Within PBEsol on HSE06 geometries, Ga on Si's site in 3C-SiC [F-43m] (3C polytype, charge 0, spin 1/2, about C3v symmetry) is found to have a combined contribution of all carbon atoms to the net spin magnetisation of 0.89 electrons, a combined contribution of all gallium atoms to the net spin magnetisation of 0.03 electrons and a combined contribution of all silicon atoms to the net spin magnetisation of 0.09 electrons.
Substitutional Ge neighboring substitutional O in diamond (carbon) (charge +1, spin 1/2, about Cs symmetry) was studied in r²SCAN on HSE06 geometries, where its combined contribution of all carbon atoms to the net spin magnetisation equals 0.91 electrons, its combined contribution of all germanium atoms to the net spin magnetisation equals 0.01 electrons and its combined contribution of all oxygen atoms to the net spin magnetisation equals 0.09 electrons.